Simulation summary

orthorhombic O2 Zr1 (Pca2_1, orthorhombic) by DFT (PBE) -> modulus of rigidity 94 GPa, E 241 GPa; vs expt.: O2 Zr1 (monoclinic, P21/c): shear modulus = 96 GPa (polycrystal, 298 K); O2 Zr1 (phase not stated): Young's modulus = 205 GPa (298 K, typical structural ceramic)
triclinic As1 Br1 F8 S1 (P1, triclinic) by r²SCAN+D4 -> ρ_calc 3.26 g cm⁻³, signed distance to the hull of all other phases (positive above) 16 meV/atom
rhombohedral Ni3 O6 Te1 (R3, rhombohedral) by r2SCAN meta-GGA -> magnetization M 0.20 μB per atom
monoclinic Au7 Hg2 I11 (C2, monoclinic) by DFT (PBE) -> cell volume per atom 110.1 Å3/atom
rhombohedral Mg1 O3 Sn1 (R3c, rhombohedral) by HSE06 hybrid DFT -> magnetization M 0.00 μB per atom
rhombohedral Co1 Fe1 O6 Ti2 (R3, rhombohedral) by DFT (PBE) -> E_f -2.16 eV atom⁻¹
monoclinic Fe1 O4 P1 (Cc, monoclinic) by r²SCAN+U -> ρ_calc 2.51 g cm⁻³, signed distance to the hull of all other phases (positive above) 31 meV/atom; vs expt.: Fe1 O4 P1 (phase not stated): density = 3.04 g/cm³
orthorhombic Cl3 K1 Ti1 (Pnma, orthorhombic) by r2SCAN meta-GGA -> maximum local moment m_max 1.39 μ_B, magnetization 0.00 T, magnetic energy difference ΔE = E_other − E_FM (lowest-energy other order) -156 meV per magnetic atom
monoclinic K1 O8 Sc1 W2 (C2/m, monoclinic) by HSE06 hybrid DFT -> theoretical min. direct gap 4.76 eV
Ca2MnRuGe2 (P-4m2) by r2SCAN meta-GGA -> maximum local moment m_max 3.50 μ_B, magnetization 0.00 T, abs(P(E_F)) 0.0 %, magnetic energy difference ΔE = E_other − E_FM (lowest-energy other order) -10.5 meV per magnetic atom
rhombohedral Na2 O6 Te1 Ti1 (R3, rhombohedral) by r²SCANh -> theoretical min. direct gap 4.31 eV, ρ_calc 4.30 g cm⁻³
orthorhombic ordered W1.5Mo0.5B (Cmmm, orthorhombic), ISPIN = 1 by r2SCAN meta-GGA -> cell volume per atom 12.2 Å3/atom
monoclinic Br1 I3 Nb1 (C2/m, monoclinic) by HSE06 hybrid DFT -> theoretical min. direct gap 1.46 eV
orthorhombic Cr2 Mg1 Mn2 O8 (Imm2, orthorhombic), element: Li by r²SCAN+U -> average binding energy of interstitial Li 3.80 eV atom⁻¹, average open-circuit voltage (OCV) for Li insertion 3.80 V, volumetric strain ΔV/V_0 due to filling with Li 2.0 %, E_hull of the Li-filled phase (that phase excluded from the hull) 10 meV/atom, average voltage V_ave on Li uptake 3.80 V
tetragonal Al2 Ga1 Ni3 (P4/mmm, tetragonal) by r2SCAN meta-GGA -> magnetization M 0.00 μB per atom
cubic Bi1 Br1 Pt1 (F-43m, cubic) by r²SCAN+rVV10 -> ρ_calc 9.23 g cm⁻³, cohesive energy 3.73 eV atom⁻¹
rhombohedral Al1 Rh2 Sc1 (R-3m, rhombohedral) by r2SCAN meta-GGA -> cell volume per atom 14.8 Å3/atom
DyMg5 (P21/m) by DFT (PBE) -> bulk elastic modulus 39 GPa
hexagonal Au1 Bi2 Gd3 La3 (P-62m, hexagonal) by r2SCAN meta-GGA -> cell volume per atom 32.1 Å3/atom
cubic Cl2 Hg3 Te2 (I2_13, cubic) by r²SCAN+rVV10 -> magnetization M 0.00 μB per atom
monoclinic As2 B1 Rb3 (C2/c, monoclinic) by G0W0@r²SCAN -> smallest direct quasiparticle gap from G0W0 on top of r2SCAN 3.23 eV, offset of the smallest direct gap above the band gap in G0W0 starting from r2SCAN 0.40 eV
orthorhombic Fe4 Na1 S4 (Cmmm, orthorhombic), element: Fe by PBEsol, harmonic -> minimum PBEsol ω_opt at Γ (< 0 if imaginary) 89 1/cm, GGA-PBEsol frequency of the top Gamma-point phonon excluding the LO shift 427 1/cm, min ω_ph(q) over cell-doubling q (PBEsol, < 0 if imaginary) 10 1/cm, largest imaginary phonon frequency from PBEsol (shown as negative, 0 if none) 0 1/cm, PBEsol highest phonon frequency ω_max 435 1/cm, mean vibrational frequency calculated with the PBEsol functional 273 1/cm
trigonal Be2 Fe1 O8 P2 (P-3, trigonal) by r²SCAN+U (remark: the magnetic order is undecided) -> maximum local moment m_max 3.56 μ_B, magnetization 0.35 T, magnetic energy difference ΔE = E_other − E_FM (lowest-energy other order) 0.0 meV per magnetic atom
tetragonal Cd1 Na2 S4 Si1 (I-4, tetragonal) by HSEsol -> E_f -1.02 eV atom⁻¹